Task: estimate the DFT-r2SCAN result for tetragonal LaCuSn₃ (I4mm).
Answer: density 7.37 g/cm3, energy relative to competing phases 125 meV atom⁻¹, cohesive energy per atom 3.88 eV atom⁻¹ and Fermi-level density of states 0.40 per eV per atom

Task: estimate the rev-vdW-DF2 result for tetragonal RuBi₄I₂ (I4/m).
Answer: computed minimum direct band gap 0.39 eV

Q: What does vdW-DF-cx give for α-zirconium nitride iodide (Pmmn)?
A: The computed bandgap energy is 1.21 eV.

Task: estimate the DFT-r2SCAN result for orthorhombic RbNaSiO₃ (Cmce).
Answer: magnetic moment 0.00 Bohr magnetons per atom